DFT results

Within HSE, CaCdO₆SeZn (space group R3) (remark: doubtful: the cells may differ in a second way, such as a distortion that only some of them made, so their differences needn't come from the stated change) is found to have a calculated smallest direct gap of 3.506 eV.

A sheet of WMoS3Se (-1% uniaxial strain in its plane, at right angles to a shortest lattice vector) was studied in revTPSS (remark: doubtful), where its ionization energy equals 5.89 eV.

Within HISS, C12H10S2 (space group P21/c) is found to have a calculated band gap of 3.26 eV.

AgCuFePt (space group I4̄m2) was studied in MACE-MPA-0 (machine-learned potential), where its lowest optical phonon at the zone centre (negative if imaginary) equals 97.08 cm⁻¹.

Within DFT-LDA, Be₃HgS₄ (space group P4̄3m) is found to have a mean electron mass of 0.21 m_e.

Ba₄Fe (space group Pm3̄m) was studied in MACE-MPA-0 (machine-learned potential), where its energy of formation equals 0.36 eV/atom.

Within GGA-PBEsol, AlGa₄InN₆ (space group R3) ((112̄0)-plane biaxial strain: -1%) is found to have a volume of 11.7 Å³/atom.

BaCa₃Cu₂Rh₆ (space group R3m) (-2.4% axial strain in the [0001] direction) was studied in HSE12s, where its density of states within about 0.4 eV of the Fermi level equals 0.565 states/eV per atom, its energy relative to the unstrained cell equals 4.233 meV/atom and its uniaxial stress, positive in tension equals -3.150 GPa.

BLiSe₂ (space group I4̄2d) was studied in GGA-PBEsol, where its extinction coefficient at 193 nm equals 2.303.

B₄NP₂Sb (space group P3m1) was studied in r²SCAN, where its calculated band gap equals 0.00 eV.

Within GGA-PBEsol, ordered HgS₀.₂Te₀.₈ (space group Imm2) is found to have a volume of 32.6 Å³/atom.

MgPb₃Sr₂ (space group Cm) was studied in GGA-PBEsol, where its volume equals 31.5 Å³/atom.

FeMnSe₂ (space group P4̄m2) was studied in HSE06+D3(BJ) (remark: doubtful: it includes the strain energy of another functional's geometry), where its energy of formation equals -0.17 eV/atom.

BaEr₂O₅Pd (space group Immm) was studied in r²SCAN, where its density of states within about 0.2 eV of the Fermi level equals 0.315 states/eV per atom, its spin polarisation near the Fermi level equals -83.32 % and its largest spin moment on one atom equals 2.925 μB.

Ge₂PbSeTe₂ (space group I4/mmm) was studied in SOGGA11, where its mean electron mass equals 0.11 m_e.

Within HSE, Au₂SrZn₂ (space group P4/nmm) is found to have a bulk modulus of 66 GPa.